Calculated properties

| crystal | symmetry | method | states at the Fermi level [per eV per atom] |
|---|---|---|---|
| Dy5Au2Sb | I4/mcm | DFT-r2SCAN | 0.76 |